First-principles data

Crystal	Space group	Case	Functional	Remark	Result
Sr2(CN2)Cl2	No. 12	p-type conduction	r2SCAN with spin–orbit coupling	-	900 K Seebeck coefficient when doped to 1e+18 carriers per cubic centimeter 858 uV/K; 900 K Seebeck coefficient when doped to 1e+19 carriers per cubic centimeter 660 uV/K; 900 K Seebeck coefficient when doped to 1e+20 carriers per cubic centimeter 461 uV/K; 900 K Seebeck coefficient when doped to 1e+21 carriers per cubic centimeter 262 uV/K
CaTe2F10	No. 15	p-type conduction	r2SCAN with spin–orbit coupling	The holes are so heavy that they may hop rather than move in bands, which the calculation assumes	900 K Seebeck coefficient when doped to 1e+18 carriers per cubic centimeter 847 uV/K; 900 K Seebeck coefficient when doped to 1e+19 carriers per cubic centimeter 649 uV/K; 900 K Seebeck coefficient when doped to 1e+20 carriers per cubic centimeter 451 uV/K; 900 K Seebeck coefficient when doped to 1e+21 carriers per cubic centimeter 256 uV/K
ZnGeAsP	No. 24	CB electrons	r2SCAN with spin–orbit coupling	-	900 K Seebeck coefficient when doped to 1e+18 carriers per cubic centimeter -665 uV/K; 900 K Seebeck coefficient when doped to 1e+19 carriers per cubic centimeter -474 uV/K; 900 K Seebeck coefficient when doped to 1e+20 carriers per cubic centimeter -285 uV/K; 900 K Seebeck coefficient when doped to 1e+21 carriers per cubic centimeter -128 uV/K
β-cadmium diphosphide	No. 96	p-type conduction	r2SCAN with spin–orbit coupling	-	900 K Seebeck coefficient when doped to 1e+18 carriers per cubic centimeter 746 uV/K; 900 K Seebeck coefficient when doped to 1e+19 carriers per cubic centimeter 548 uV/K; 900 K Seebeck coefficient when doped to 1e+20 carriers per cubic centimeter 350 uV/K; 900 K Seebeck coefficient when doped to 1e+21 carriers per cubic centimeter 157 uV/K
Li2Nb4O11	No. 15	CB electrons	HSE06 with spin–orbit coupling	-	900 K Seebeck coefficient when doped to 1e+18 carriers per cubic centimeter -741 uV/K; 900 K Seebeck coefficient when doped to 1e+19 carriers per cubic centimeter -543 uV/K; 900 K Seebeck coefficient when doped to 1e+20 carriers per cubic centimeter -345 uV/K; 900 K Seebeck coefficient when doped to 1e+21 carriers per cubic centimeter -151 uV/K
alpha-tellurium(IV) oxide	-	p-type conduction	r2SCAN with spin–orbit coupling	-	900 K Seebeck coefficient when doped to 1e+18 carriers per cubic centimeter 832 uV/K; 900 K Seebeck coefficient when doped to 1e+19 carriers per cubic centimeter 634 uV/K; 900 K Seebeck coefficient when doped to 1e+20 carriers per cubic centimeter 436 uV/K; 900 K Seebeck coefficient when doped to 1e+21 carriers per cubic centimeter 238 uV/K
calcite-type ScBO3	R-3c	holes	HSE06 with spin–orbit coupling	-	900 K Seebeck coefficient when doped to 1e+18 carriers per cubic centimeter 899 uV/K; 900 K Seebeck coefficient when doped to 1e+19 carriers per cubic centimeter 700 uV/K; 900 K Seebeck coefficient when doped to 1e+20 carriers per cubic centimeter 502 uV/K; 900 K Seebeck coefficient when doped to 1e+21 carriers per cubic centimeter 304 uV/K
cobalt monoboride	No. 62	p-type conduction	r2SCAN with spin–orbit coupling	The undoped crystal's own electrons and holes change the coefficient by 10 μV/K or more up to 10²¹ per cm³ at 300 K, up to 10²¹ at 600 K and up to 10²¹ at 900 K, and the second set's often at heavier doping and lower temperature too. Those values, of which some even have their sign reversed, hang on the overlap, and on giving electrons and holes the same relaxation time. r2SCAN can close a real gap. HSE06 gives these bands a gap of 0.11 eV	900 K Seebeck coefficient when doped to 1e+18 carriers per cubic centimeter -26 uV/K; 900 K Seebeck coefficient when doped to 1e+19 carriers per cubic centimeter -26 uV/K; 900 K Seebeck coefficient when doped to 1e+20 carriers per cubic centimeter -21 uV/K; 900 K Seebeck coefficient when doped to 1e+21 carriers per cubic centimeter 27 uV/K
BaSrMgBi2	No. 36	CB electrons	r2SCAN with spin–orbit coupling	The undoped crystal's own electrons and holes change the coefficient by 10 μV/K or more up to 10¹⁹ per cm³ at 600 K and up to 10¹⁹ at 900 K, and the second set's often at heavier doping and lower temperature too. Those values hang on the gap, and on giving electrons and holes the same relaxation time. r2SCAN usually makes a gap too narrow. HSE06 gives these bands a gap of 0.32 eV	900 K Seebeck coefficient when doped to 1e+18 carriers per cubic centimeter -56 uV/K; 900 K Seebeck coefficient when doped to 1e+19 carriers per cubic centimeter -197 uV/K; 900 K Seebeck coefficient when doped to 1e+20 carriers per cubic centimeter -156 uV/K
LaYO3	Ibca	electrons	HSE06 with spin–orbit coupling	-	900 K Seebeck coefficient when doped to 1e+18 carriers per cubic centimeter -577 uV/K; 900 K Seebeck coefficient when doped to 1e+19 carriers per cubic centimeter -380 uV/K; 900 K Seebeck coefficient when doped to 1e+20 carriers per cubic centimeter -196 uV/K; 900 K Seebeck coefficient when doped to 1e+21 carriers per cubic centimeter -70 uV/K
Mg2TaN3	No. 36	p-type conduction	r2SCAN with spin–orbit coupling	-	900 K Seebeck coefficient when doped to 1e+18 carriers per cubic centimeter 829 uV/K; 900 K Seebeck coefficient when doped to 1e+19 carriers per cubic centimeter 631 uV/K; 900 K Seebeck coefficient when doped to 1e+20 carriers per cubic centimeter 433 uV/K; 900 K Seebeck coefficient when doped to 1e+21 carriers per cubic centimeter 238 uV/K
CaSnF6	R-3	holes	r2SCAN with spin–orbit coupling	The holes are so heavy that they may hop rather than move in bands, which the calculation assumes	900 K Seebeck coefficient when doped to 1e+18 carriers per cubic centimeter 951 uV/K; 900 K Seebeck coefficient when doped to 1e+19 carriers per cubic centimeter 753 uV/K; 900 K Seebeck coefficient when doped to 1e+20 carriers per cubic centimeter 555 uV/K; 900 K Seebeck coefficient when doped to 1e+21 carriers per cubic centimeter 356 uV/K